Computed values

r²SCAN gives LaPaPt2Ge2 (P-3m1) a CIELAB lightness L* of 71, an a* (CIELAB colour) of 2, a CIELAB b* of -3 and a colour coordinate C* (CIELAB) of 4.